When Si at the Σ27 (115)[1-10] symmetric tilt grain boundary in fcc Cu (substituting for Cu, 1.0 solute atoms per nm²) is calculated with PBEsol + Landauer transport (remark: the same calculation in r2SCAN missed its lab check on pure metals' clean boundaries; may depend on the cell's size; may not be converged; the boundary changed form in its last relaxation), the solute contribution to the specific grain boundary resistance is 0.039 fΩ m², the resistance–area product (RA) is 0.160 fΩ m², the R̄ is 15.4 % and the Landauer conductance per unit cross-sectional area is 0.9586 ×10¹⁵ S/m².
When S at the Σ5 (210)[001] symmetric tilt grain boundary in bcc W (substituting for W, 1.11 solute atoms per nm²) is calculated with r²SCAN + Landauer transport (remark: this method missed its lab check on pure metals' clean boundaries; may not be converged), the solute contribution to the specific grain boundary resistance is 0 fΩ m², the resistance–area product (RA) is 1.41 fΩ m², the R̄ is 54.6 % and the Landauer conductance per unit cross-sectional area is 0.3867 ×10¹⁵ S/m².
When O at the (221)[1-10] Σ9 STGB of fcc Ir (substituting for Ir, 4.51 solute atoms per nm²) is calculated with PBEsol + SOC + Landauer transport (remark: the same calculation in r2SCAN missed its lab check on pure metals' clean boundaries; may not be converged), the solute contribution to the specific grain boundary resistance is 0.298 fΩ m², the resistance–area product (RA) is 0.970 fΩ m², the R̄ is 64.5 % and the Landauer conductance per unit cross-sectional area is 0.6652 ×10¹⁵ S/m².
We ran PBEsol + Landauer transport on tantalum on the Ni sublattice at the Σ3 (111)[1-10] symmetric tilt grain boundary in NiAl with the CsCl structure (1.76 solute atoms per nm²) (remark: the same calculation in r2SCAN missed its lab check on pure metals' clean boundaries; may not be converged) and found that its solute contribution to the specific grain boundary resistance is 0.724 fΩ m², its resistance–area product (RA) is 1.40 fΩ m², its R̄ is 60.3 % and its Landauer conductance per unit cross-sectional area is 0.4299 ×10¹⁵ S/m².
We ran LAK + Landauer transport on Zn at the Σ11 (113)[1-10] symmetric tilt grain boundary in bcc Mo (substituting for Mo, 1.01 solute atoms per nm²) (remark: the same calculation in r2SCAN missed its lab check on pure metals' clean boundaries; may not be converged) and found that its solute contribution to the specific grain boundary resistance is 0.026 fΩ m², its resistance–area product (RA) is 0.936 fΩ m², its R̄ is 52.4 % and its Landauer conductance per unit cross-sectional area is 0.5598 ×10¹⁵ S/m².
When substitutional Co on the Al site at the Σ7(321)[-111] symmetric tilt grain boundary in CsCl-type RuAl (3.0 solute atoms per nm²) is calculated with r²SCAN + Landauer transport (remark: this method missed its lab check on pure metals' clean boundaries; what a magnetic solute adds depends strongly on the functional; may not be converged), the solute contribution to the specific grain boundary resistance is -0.010 fΩ m², the resistance–area product (RA) is 1.11 fΩ m², the R̄ is 60.4 % and the Landauer conductance per unit cross-sectional area is 0.5420 ×10¹⁵ S/m².